Computed values

Task: estimate the rev-vdW-DF2//r2SCAN+rVV10 result for the reaction OH* + AcOH → OAc* + H2O (surface group's replacement) on hydroxylated wurtzite ZnO(0001) surface with a bridging OH density of 5.6 nm⁻² (1.08 nm² supercell) (remark: not checked against measurements; the polar slab has an unscreened field; the product isn't quite the equation's).
Answer: reaction energy ΔE, separated reactants → separated products -0.83 eV, reaction energy excluding product desorption (separated reactants to adsorbed products) -1.91 eV and energy of desorption of the gaseous product 1.08 eV

Q: What does RPBE//rev-vdW-DF2 give for the reaction H2O* → OH* + H* on Rh(211) precovered with 1.7 (EtCp) per nm² (1.78 nm² cell) (remark: not checked against measurements)?
A: The energy of reaction with all species adsorbed separately is -0.38 eV.